Simulation summary

formula & space group & system & theory & mean atomic volume [Å3/atom] \\
\hline
ordered W$_{0.5}$Mo$_{0.5}$O$_{3}$ & P4/nmm & under biaxial strain of +0.5% in the (110) plane & PET-MAD-S 1.6 (machine-learned potential) & 14.2 \\